- (111)-oriented antiperovskite Sc₃InN surface [Pm3̄m], terminated by N over Sc₃In: r2SCAN WF 4.48 eV
- (100)-oriented L21 ScCu₂Ga surface, terminated by 2 Cu over ScGa: r2SCAN WF 4.39 eV